Calculated properties

Formula	Symmetry	Theory	Optical reflectivity R at 450 nm [%]	Optical reflectivity R at 550 nm [%]	Optical reflectivity R at 633 nm [%]	Optical reflectivity R at 650 nm [%]
Hf2Pt2In	P4/mbm	DFT (r2SCAN)	49	50	56	57
Sc2MgZr4	Cmmm	DFT (r2SCAN)	55	55	56	56
SrAg3Ni4O12	Im-3	r²SCAN+U	33	32	28	27
Ta2NbPd8	C2/m	DFT (r2SCAN)	53	55	54	54
Ti6Ta2Mo	P-3	DFT (r2SCAN)	54	59	64	64
ScRhIrAl	F-43m	DFT (r2SCAN)	38	47	59	60
ScMgAuIn	F-43m	DFT (r2SCAN)	54	42	46	47
WRh2Zn	P4/mmm	DFT (r2SCAN)	60	56	59	60
Cr3Ir	Pm-3n	DFT (r2SCAN)	59	61	59	60
Sr2RhHfO6	Fm-3m	DFT (r2SCAN)	15	15	13	13
Ti2Co3Si2	R3m	DFT (r2SCAN)	54	51	49	50
TiRhGe	P-62m	DFT (r2SCAN)	54	50	52	53
RbPb2F7	Cmmm	DFT (r2SCAN)	3	2	24	27
La6SbP2Te3	C2/m	r²SCAN+rVV10	31	28	24	23
Sc2ZnIn2	Amm2	DFT (r2SCAN)	48	48	49	49
Pd3PtSn	Pnma	DFT (r2SCAN)	57	63	65	65